DFT results

rhombohedral ordered Mg2NBr0.5I0.5 in R-3m, No. 166 by PBEsol (remark: without LO-TO splitting) => highest Γ-point phonon frequency 517 1/cm
triclinic VNICl3 in P-1, No. 2 by rVV10 (remark: without LO-TO splitting) => highest Γ-point phonon frequency 1016 1/cm
orthorhombic TlTeS in Cmcm, No. 63, 4.5 GPa by PBEsol (remark: without LO-TO splitting) => highest Γ-point phonon frequency 230 1/cm
monoclinic NaNiO2 in P21/c, No. 14, under +4.5% shear between [100] and [010] by r²SCAN (remark: without LO-TO splitting) => highest Γ-point phonon frequency 585 1/cm
tetragonal XeF2 in I4/mmm, No. 139 by LDA (remark: without LO-TO splitting) => highest Γ-point phonon frequency 495 1/cm
A15 V3Sn in Pm-3n, No. 223, biaxially strained by +0.5% in the (001) plane by PBEsol (remark: without LO-TO splitting) => highest Γ-point phonon frequency 267 1/cm
YScZn4 in C2/m by PBEsol (remark: without LO-TO splitting) => highest Γ-point phonon frequency 224 1/cm
trigonal TiVI6 in P-31m, No. 162, keeping the ZrVI6 lattice by r²SCAN+D3(BJ) (remark: without LO-TO splitting) => highest Γ-point phonon frequency 223 1/cm
orthorhombic YRhIn2 in Cmcm, No. 63, biaxially strained by +0.8% in the (100) plane by HSE06 (remark: without LO-TO splitting) => highest Γ-point phonon frequency 177 1/cm
monoclinic ordered InP0.6As0.2Sb0.2 in Cm, No. 8, biaxially strained by +0.75% in the (001) plane by PBEsol (remark: without LO-TO splitting) => highest Γ-point phonon frequency 316 1/cm
trigonal SnMn2S6 in P-3m1, No. 164, keeping the TiMn2S6 lattice by rVV10 (remark: without LO-TO splitting) => highest Γ-point phonon frequency 383 1/cm
hexagonal HfPtSi in P-62m, No. 189 by MACE-MPA-0 (machine-learned potential) (remark: without LO-TO splitting) => highest Γ-point phonon frequency 372 1/cm
CdSiP2 in I-42d, +1.5% uniaxial strain along [100] by r²SCAN (remark: without LO-TO splitting) => highest Γ-point phonon frequency 477 1/cm
TiNbGaAl in Pmmm, -1% biaxial strain in the (100) plane by PBEsol (remark: without LO-TO splitting) => highest Γ-point phonon frequency 333 1/cm
monoclinic ordered W0.5Mo0.5Se2 in Cm, No. 8, 6 GPa by GFN1-xTB (tight binding) (remark: without LO-TO splitting) => highest Γ-point phonon frequency 318 1/cm
rhombohedral double perovskite Ba2BiSbO6 by HSE06 (remark: without LO-TO splitting) => highest Γ-point phonon frequency 701 1/cm